First-principles data

Ca3CdZnAs2S2 in P21/m
functional: HSE
theoretical least direct gap: 1.69 eV

Ca9Y2O12 in C2/m
functional: r²SCANh
theoretical least direct gap: 5.04 eV
density: 3.67 g/cm³
energy above competing phases: 50 meV/atom

TiIBr in R3m, no. 160
functional: HSE06+D3
theoretical least direct gap: 2.53 eV
theoretical band gap with spin-orbit coupling: 2.23 eV
density: 4.94 g/cm³
energy above competing phases: 19 meV/atom

Li4Sr4Sb3As in Pmn21, no. 31
functional: HSE
theoretical least direct gap: 1.29 eV
theoretical band gap with spin-orbit coupling: 1.14 eV

Y2TeO6 in P42/mnm, no. 136
functional: HSE
theoretical least direct gap: 4.82 eV
density: 5.47 g/cm³
energy above competing phases: 67 meV/atom

Bi3Ge5O12(BO3)(TeO3) in P1, no. 1
functional: r²SCANh
theoretical least direct gap: 4.80 eV
density: 5.72 g/cm³

TlInTeO6 in P321, no. 150
functional: HSE
theoretical least direct gap: 1.96 eV
theoretical band gap with spin-orbit coupling: 1.96 eV

Bi2SF4 in R-3m, no. 166
functional: HSE
theoretical least direct gap: 3.67 eV
theoretical band gap with spin-orbit coupling: 2.51 eV

Na3Cu9P4S16 in P-4m2, no. 115
functional: HSE
theoretical least direct gap: 2.44 eV
density: 3.50 g/cm³
energy above competing phases: 20 meV/atom

lithium mercury indium sulfide (LiHg2InS4) in I-4, no. 82
functional: r²SCAN
theoretical least direct gap: 1.28 eV

type-II clathrate Si in Fd-3m, no. 227
functional: HSE
theoretical least direct gap: 1.98 eV
measured: Si (diamond, Fd-3m): smallest direct gap 3.4 eV (approximate)

Cs2Mg2RhSb3O12 in P-4
functional: HSE
theoretical least direct gap: 3.12 eV

BaGe3O7 in P21, no. 4
functional: HSE
theoretical least direct gap: 5.05 eV
theoretical band gap with spin-orbit coupling: 5.05 eV
density: 4.26 g/cm³
energy above competing phases: 62 meV/atom

AlSi3C3N in Pmn21, no. 31
functional: HSE
theoretical least direct gap: 2.29 eV

anatase TiO2 in I41/amd, no. 141
functional: HSE
theoretical least direct gap: 3.99 eV
measured: smallest direct gap 3.5 eV (anatase)

thorium oxide (ThO2) in P63/mmc, no. 194
functional: HSE06+D3
theoretical least direct gap: 1.01 eV
theoretical band gap with spin-orbit coupling: 1.05 eV
density: 10.30 g/cm³
energy above competing phases: 773 meV/atom
measured: ThO2 (Fm-3m): band gap 5.75 eV, density 9.8 g/cm³